Calculated properties

PBE0-D3(BJ)//ωB97X-D3(BJ) run on the gas-phase dissociative electron attachment e⁻ + SnO2 → SnO⁻ + O (remark: not checked against measurements) finished: reaction threshold energy from thermochemistry at 0 K = 1.63 eV
PBE0-D3(BJ)//ωB97X-D3(BJ) run on gas-phase dissociative electron attachment e⁻ + GaH2(NEtMe) → GaH(NEtMe) + H⁻ (remark: not checked against measurements) finished: reaction threshold energy from thermochemistry at 0 K = 2.74 eV
PBE0-D3(BJ)//ωB97X-D3(BJ) run on gas-phase electron-impact dissociative ionization Si(NH3) + e⁻ → Si⁺ + NH3 + 2e⁻ (remark: not checked against measurements) finished: reaction threshold energy from thermochemistry at 0 K = 9.28 eV
CCSD(T)//ωB97X-D3(BJ) run on gas-phase dissociative ionization e⁻ + MeCpH → C6H7 (SMILES [CH2]C1=CC=CC1) + H⁺ + 2 e⁻, parent molecule: 1-methylcyclopentadiene finished: reaction threshold energy from thermochemistry at 0 K = 17.12 eV
PBE0-D3(BJ)//ωB97X-D3(BJ) run on the gas-phase dissociative ionization e⁻ + TeBr(NH2) → Te(NH2)⁺ + Br + 2 e⁻ (remark: not checked against measurements; a ground state's spin is unsure) finished: reaction threshold energy from thermochemistry at 0 K = 10.45 eV
B2GP-PLYP-D3(BJ)//ωB97X-D3(BJ) run on electron ionization of gaseous TeH(CF3) with neutral loss of TeH to leave CF3⁺ and 2 free electrons (remark: not checked against measurements) finished: reaction threshold energy from thermochemistry at 0 K = 11.15 eV
r2SCAN-D4//ωB97X-D3(BJ) run on gas-phase DEA reaction WOCl4(AsH3) + e⁻ → WCl4(AsH3)⁻ + O (remark: not checked against measurements) finished: reaction threshold energy from thermochemistry at 0 K = 4.09 eV
CCSD(T)//ωB97X-D3(BJ) run on gas-phase ion-pair formation e⁻ + As(vinyl)2 → As(vinyl)⁻ + C2H3⁺ + e⁻ (remark: not checked against measurements) finished: reaction threshold energy from thermochemistry at 0 K = 10.60 eV
r2SCAN-D4//ωB97X-D3(BJ) run on the gas-phase dissociative ionization e⁻ + SiH3OO → SiH3O⁺ (rearranged) + O + 2 e⁻, parent molecule: silylperoxyl radical (remark: not checked against measurements) finished: reaction threshold energy from thermochemistry at 0 K = 9.10 eV
CCSD(T)//ωB97X-D3(BJ) run on the gas-phase dissociative ionization e⁻ + CClBr2 → CClBr⁺ + Br + 2 e⁻ (remark: not checked against measurements) finished: reaction threshold energy from thermochemistry at 0 K = 11.19 eV
PBE0-D3(BJ)//ωB97X-D3(BJ) run on OH⁻ formation from CoF2(OH) by gas-phase DEA with loss of neutral CoF2 (remark: not checked against measurements) finished: reaction threshold energy from thermochemistry at 0 K = 0.54 eV
PBE0-D3(BJ)//ωB97X-D3(BJ) run on gas-phase dissociative electron attachment e⁻ + TaO(OMe)3 → Ta(OMe)3⁻ + O (remark: not checked against measurements) finished: reaction threshold energy from thermochemistry at 0 K = 8.16 eV
B2GP-PLYP-D3(BJ)//ωB97X-D3(BJ) run on electron-attachment-induced dissociation of gaseous SCl into S⁻ and a neutral chlorine atom (remark: not checked against measurements) finished: reaction threshold energy from thermochemistry at 0 K = 0.79 eV
B2GP-PLYP-D3(BJ)//ωB97X-D3(BJ) run on electron-impact ion-pair formation from gas-phase AgCl(PH3) giving Ag(PH3)⁺ and Cl⁻ (remark: not checked against measurements) finished: reaction threshold energy from thermochemistry at 0 K = 6.58 eV
ωB97M-V//ωB97X-D3(BJ) run on dissociative electron attachment to gas-phase GeOBr yielding Br⁻ and GeO (remark: not checked against measurements) finished: reaction threshold energy from thermochemistry at 0 K = -2.45 eV
ωB97M-V//ωB97X-D3(BJ) run on gas-phase electron collision with C2F5CH=CH2 that yields a singly charged atomic fluorine cation, neutral CH2CHCF2CF2 and 2 free electrons, parent molecule: 3,3,4,4,4-pentafluoro-1-butene finished: reaction threshold energy from thermochemistry at 0 K = 22.83 eV